## Ca₂AsH (P4/nmm), on the lattice of Ca2SbH
DFT (r2SCAN) results
bulk modulus K: 28 GPa

## VTa₂HfO₈ (C222)
PET-OMat-S (machine-learned potential) results
bulk modulus K: 153 GPa

## C18H12AgS12 (P-1)
rVV10 results
bulk modulus K: 19 GPa

## AlRh₃Pt (Imm2)
SevenNet-l3i5 (machine-learned potential) results
remark: doubtful: it relaxed to a cell whose proportions differ from the given one's by over 8%
bulk modulus K: 217 GPa

## Pb₂In₄AgLiSr₂ (Amm2)
PET-OMat-S (machine-learned potential) results
bulk modulus K: 33 GPa

## SnCdPb₂Te₄ (R3m)
PET-MAD-S 1.6 (machine-learned potential) results
bulk modulus K: 40 GPa

## Ag₃Pt₂ (I4/mmm), on the lattice of Pt2Pd3
DFT (r2SCAN) results
bulk modulus K: 244 GPa

## Al₅CoMoTi₃ (P4mm)
PET-OMat-S (machine-learned potential) results
bulk modulus K: 126 GPa

## GaNa₃I₄ (I4/mmm)
PET-OMat-S (machine-learned potential) results
bulk modulus K: 16 GPa

## Bi₂Zn₂TlK (P3̄m1)
SevenNet-l3i5 (machine-learned potential) results
bulk modulus K: 18 GPa

## ordered Mg₂Cd₀.₅Hg₀.₅SnSe₄ (Pm)
PET-MAD-S 1.6 (machine-learned potential) results
bulk modulus K: 41 GPa

## face-centered cubic argon
r2SCAN+D3(BJ) results
bulk modulus K: 3 GPa
measured: bulk modulus 2.7 GPa (fcc, low temperature)

## GaAgLa (P6₃/mmc)
PET-OMat-S (machine-learned potential) results
bulk modulus K: 56 GPa

## Co₉LuHf₂ (R3̄m)
PET-OMat-S (machine-learned potential) results
bulk modulus K: 149 GPa

## Pd₂IrGe₄ (P1̄)
PET-MAD-S 1.6 (machine-learned potential) results
bulk modulus K: 118 GPa

## PtCe (Pm3̄m)
PET-OMat-S (machine-learned potential) results
bulk modulus K: 86 GPa

## Na2NiO3 (C2/m)
DFT-PBEsol results
bulk modulus K: 110 GPa

## AgTiHf (P4/nmm)
MACE-MPA-0 (machine-learned potential) results
bulk modulus K: 123 GPa

## Pt₄ScLa₃ (P4/mmm), on the lattice of Ca3ScPt4
DFT (r2SCAN) results
bulk modulus K: 161 GPa

## Cd₃GeTe₄ (Pm3̄m)
DFT-PBEsol results
bulk modulus K: 57 GPa

## Y2Zn2In (P4/mbm)
PET-OMAD-S (machine-learned potential) results
bulk modulus K: 66 GPa

## Ca5PdAu4 (P4/mmm)
PET-OMAD-S (machine-learned potential) results
bulk modulus K: 56 GPa

## Sr2Sc2O5 (C2/m)
MACE-MPA-0 (machine-learned potential) results
bulk modulus K: 85 GPa

## Sn₂Ag₂YCa (P3̄m1)
DFT-PBEsol results
bulk modulus K: 56 GPa

## V₃Hf₃GeSi₂ (P6̄2m)
PET-OMat-S (machine-learned potential) results
bulk modulus K: 162 GPa

## Ni₃V (P6₃/mmc)
DFT (LDA) results
bulk modulus K: 264 GPa

## PtS₂O₈ (C2/m)
rev-vdW-DF2 results
bulk modulus K: 21 GPa

## Ir4As4TeS3 (R3)
MACE-MPA-0+D3(BJ) (machine-learned potential) results
bulk modulus K: 184 GPa

## MgMnIn4Se8 (R3m)
PET-OMat-S (machine-learned potential) results
remark: not the ground state
bulk modulus K: 50 GPa

## TaCoNiTi (F-43m)
DFT (r2SCAN) results
remark: doubtful: the cells may be in different spin or electronic states, so their differences needn't come from the stated change
bulk modulus K: 186 GPa

## Zr₄C₂PSe (P6̄m2)
DFT (r2SCAN) results
bulk modulus K: 169 GPa

## Ga₄Fe (P4/mmm)
PET-OMat-S (machine-learned potential) results
bulk modulus K: 77 GPa